Q: What does SevenNet-0 (machine-learned potential) give for a neutral vanadium-on-Mo antisite in V6MoFe (Pm-3, no. 200) (vs. pure elements, 32 atoms/cell)?
A: The energy of formation is 0.25 eV.

Q: What does mBEEF give for a neutral Vac_{Pd} center in Zr2Nb2Pd (I4/mmm, no. 139) (vs. pure elements, 25 atoms/cell) (remark: doubtful: it includes the strain energy of another functional's geometry)?
A: The energy of formation is 2.54 eV.

Task: estimate the r2SCAN result for a neutral Au vacancy in Ta3Nb2Au (P4/mmm) (24-atom cell, from the pure elements).
Answer: energy of formation 2.27 eV

Q: What does HSE06 give for a neutral Ca_{Pt} center in Ca2Pt2Pd2P3 (I-4m2, no. 119) (vs. pure elements, 36 atoms/cell) (remark: doubtful: it includes the strain energy of another functional's geometry)?
A: The energy of formation is 1.37 eV.

Q: What does HSE06 give for a neutral Vac_{Sr} center in SrNbO3 (R-3c, no. 167) (vs. pure elements, 40 atoms/cell) (remark: doubtful: it includes the strain energy of another functional's geometry)?
A: The energy of formation is 1.44 eV.

Task: estimate the r2SCAN result for a neutral In-on-Bi antisite (site 1 of 2) in Ni2InBi (P-6m2) (36-atom cell, from the pure elements).
Answer: energy of formation -0.49 eV

Q: What does LDA give for a neutral Vac_{O} center (next to 3 Sn and 1 Zn) in Sn2ZnO3 (Pmmn, no. 59) (vs. pure elements, 24 atoms/cell) (remark: doubtful: it includes the strain energy of another functional's geometry)?
A: The energy of formation is 4.14 eV.

Task: estimate the HSE06 result for a neutral Ta vacancy (next to 4 Mo and 10 Ta) in Ta3Mo (P4/nmm) (32-atom cell, Ta-rich) (remark: doubtful: it includes the strain energy of another functional's geometry).
Answer: energy of formation 4.53 eV